| compound | symmetry | case | functional | remark | result |
|---|---|---|---|---|---|
| O_i defect in amorphous In-Ga oxide, cation ratio In:Ga = 1:2 | - | site that forms a peroxide in charge state 0, with O–Ga bond lengths of 1.88 and 2.12 Å for one O and 2.00 and 2.01 Å for the other, EF at the CBM, referenced to ½O2 | HSE06 hybrid DFT | a learned potential made the glass; not checked against measurements, and a related check on crystals missed; one site in one model | energy of formation for charge state 0 1.08 eV |
| clean Cu(111) surface | - | reaction MoO2Cl2 → MoO2Cl* + Cl* at a full inhibitor layer of ethanol (bound by EtOH → C2H5O* + ½ H2; 4.7 per nm²), less one molecule per cell,, 1.48 nm² surface unit cell, gas-phase pressure of 10 Pa | transition-state theory on optB88-vdW//r2SCAN+rVV10 | not checked against measurements; the inhibitors move aside, over an unknown barrier; with estimated vibrations | Ea(from adsorbed state, 400 °C) in the Arrhenius rate law 0.20 eV; log k (base 10, k in s⁻¹) for the surface reaction from the adsorbed state at 400 °C 11.7; log10 of the reverse rate constant in s⁻¹ at 400 °C 11.5; log10 of the forward rate per site in s⁻¹ at 400 °C, ignoring the reverse reaction 4.2 |
| hcp Ru (11-21)[1-100] symmetrical tilt grain boundary containing Co | - | substitutional (Ru replaced), solute loading 2.39 atoms per nm² | PBEsol + Landauer transport | the same calculation in r2SCAN missed its lab check on pure metals' clean boundaries; what a magnetic solute adds depends strongly on the functional; the functionals differ on the solute's moment; may not be converged | change in specific resistance relative to the clean grain boundary 0.032 fΩ m²; specific resistance 0.430 fΩ m²; average reflection probability R 40.1 %; Landauer conductance per unit cross-sectional area 0.9343 ×10¹⁵ S/m² |
| gaseous WOF4(NHMe2) | - | name: (dimethylamine)tetrafluorooxotungsten | ωB97X-D3(BJ) | - | internuclear separation R(W–O) 1.679 Å; r(W-F) (center to ligand) 1.872 Å; internuclear separation R(W–N) 2.405 Å; smallest ∠(F–W–F) 88 degrees; largest ∠F–W–F 160 degrees; F-W-N bond angle (min.) 77 degrees |
| amorphous SiO2 surface bearing 4.1 OH groups per nm² | - | reaction O-H* + HfCp(NMe2)3 → O-Hf(C5H5)(NMe2)2* + HNMe2 (HfCp(NMe2)3 = (cyclopentadienyl)tris(dimethylamido)hafnium) at a full inhibitor layer of butyl(dimethylamino)dimethylsilane (bound by SiMe2(nBu)(NMe2) + H* → SiC6H15* + C2H7N; 2.1 per nm²), 1.45 nm² supercell | rev-vdW-DF2//r2SCAN+rVV10 | not checked against measurements; one patch of a glass that a learned potential made; the separated products may be too high; the slab has a lower form | ΔEr for non-interacting reactants going to non-interacting products -0.49 eV |
| gaseous CHF2I | - | name: difluoroiodomethane | ωB97M-V without VV10//ωB97X-D3(BJ) | not checked against measurements | mean static electronic polarizability ⟨α⟩ 7.55 Å³ |
| the reaction Al(CH3)2Cl2* + TiCl3* → Ti(CH3)Cl3* + Al(CH3)Cl2* on Al-terminated γ-TiAl(110) | - | - | harmonic transition-state theory on RPBE//rev-vdW-DF2 | the saddle is only one stage's, and another may be higher; DFT didn't follow the whole path; the saddle is mainly another motion than the bond's breaking | log10(k_rev/s⁻¹) at 300 °C, per site at unit coverages 1.3 |
| copper dialuminide (CuAl2) | I4/mcm | argon interstitial (Ar(i)), in equilibrium with argon at 1 bar, assuming no compound precipitates | r2SCAN+rVV10 on rescaled r2SCAN geometries | not checked against measurements; the small cell strains the interstitial, raising its energy | log₁₀ solubility of Ar (Ar/host atomic ratio) at 100 °C -90.1; log₁₀ solubility of Ar (Ar/host atomic ratio) at 400 °C -53.0; log₁₀ solubility of Ar (Ar/host atomic ratio) at 800 °C -35.7 |
| a-In–Ga–Zn–O with cation ratio In:Ga:Zn = 1:2:1 | - | O atom (bonded to 2 In and 2 Ga; to 1 In and 2 Ga without the defect; 2.58 Å from the defect) at interstitial H (charge -1; as H on metal; nearest metals Ga at 1.6 Å, Ga at 2.4 Å, Ga at 2.7 Å, Ga at 2.8 Å and Zn at 3.4 Å) | r2SCAN meta-GGA | such values missed their lab check; a learned potential made the glass; usually not the lowest form at this charge | oxygen-17 quadrupolar coupling C_Q -3.70 MHz; asymmetry ηQ of the quadrupole coupling tensor 0.42 |
| (111) face of platinum with one iodine atom incorporated substitutionally in its first atomic layer | - | optimized geometry has I off its nominal site | rev-vdW-DF2 | this method missed its lab check on pure metals | substitution energy of I for Pt (I referenced to gas-phase HI minus ½ H2, Pt to solid Pt) -0.98 eV; segregation energy E_seg with respect to the same type of site at a depth of 4.6 Å (negative if this site is favoured) -2.93 eV |
| the first transition state in the aqueous cleavage of the Si-Si bond of Si(OH)2-Si on an edge of a ten-atom cage cut from silicon and capped with H, as on a (100) face (a cluster model of silicon) by OH⁻ | - | 3 further explicit waters, etchant at 1 mol/L, associative path; at this point: Si-O forms | B3LYP-D4/C-PCM | - | silicon–silicon separation along the bond to the leaving group 2.355 Å; imaginary-mode frequency νi (magnitude) 193 1/cm; Si-O distance (forming bond) 2.367 Å; angle between the incoming and leaving groups at the reaction center 83 degrees |
| ordered Hf0.5Zr0.5O2 | P-1 | titanium interstitial (Ti(i)), ordered alloy, chemical potentials referenced to the elemental phases | rev-vdW-DF2 with HSE06 band edges | a lower state may be missing; not checked against measurements | formation energy with the Fermi level at midgap -0.10 eV; energetically most favorable charge state, Fermi level halfway between VBM and CBM 3 e |